Computed values

| compound | space group | method | strongest infrared line [cm-1] | strongest infrared line's intensity [km/mol] | total infrared intensity [km/mol] | highest polar longitudinal frequency [cm-1] |
|---|---|---|---|---|---|---|
| cubic N2W | Fd-3m, no. 227 | DFT-r2SCAN | 648 | 29085 | 29119 | 1076 |
| trigonal AsGaGeS | P3m1, no. 156 | r2SCAN+rVV10 and r2SCAN | 279 | 651 | 716 | 336 |
| monoclinic Lu2O7Ti2 | C2/m, no. 12 | DFT-r2SCAN | 621 | 2958 | 13551 | 947 |
| tetragonal Ba2HfS4 | I4/mmm, no. 139 | r2SCAN+rVV10 and r2SCAN | 370 | 1603 | 5069 | 427 |
| rhombohedral FeO24P6Ta3 | R3, no. 146 | r2SCAN+U and HSE06 | 935 | 12190 | 48705 | 1304 |
| Ba2CuF6 | I4/mmm | r2SCAN and HSE06 | 204 | 822 | 1982 | 581 |
| monoclinic InO4Ru | P2/c, no. 13 | r2SCAN and HSE06 | 596 | 1676 | 7651 | 766 |
| monoclinic HfO7Si2Sr | C2, no. 5 | DFT-r2SCAN | 939 | 2235 | 9903 | 1088 |
| GaP3O9 | P21/c | DFT-r2SCAN | 969 | 1673 | 9771 | 1347 |
| monoclinic MoO3 | Pc, no. 7 | r2SCAN+rVV10 and r2SCAN | 601 | 2067 | 7534 | 1022 |
| orthorhombic CaMg2Se3 | Immm, no. 71 | DFT-r2SCAN | 197 | 719 | 2485 | 304 |
| orthorhombic CdSTe4Zn4 | Imm2, no. 44 | r2SCAN+rVV10 and r2SCAN | 181 | 376 | 1830 | 319 |